Calculated properties

- the reaction Ru(PhEt)* → Ru* + PhEt* on Ru(10-11), PhEt: ethylbenzene: r2SCAN+rVV10//rev-vdW-DF2 (remark: this method puts whole depositions too far uphill) surface reaction energy ΔE, each adsorbate in its own cell -0.48 eV
- MoH₂* + H* → MoH* + H₂* on Mo(321): r2SCAN+rVV10//rev-vdW-DF2 (remark: this method puts whole depositions too far uphill) surface reaction energy ΔE, each adsorbate in its own cell 1.08 eV